Computed values

r²SCAN on HSE06 geometries predicts that Al on Si's site next to interstitial H in 4H-SiC (P63mc) (4H polytype, charge -1, spin 1/2, on the quasi-cubic site of Si, about Cs symmetry, nucleus: Al with 4 C at 1.97 to 1.99 Å, part of the defect, 2.38 Å from the atom with the most spin) (remark: this charge is never the stable one; the isotropic part lacks core polarization) has an a_iso(²⁷Al) of 28.2 MHz and a b(²⁷Al) = (A_∥ − A_iso)/2 of 1.94 MHz.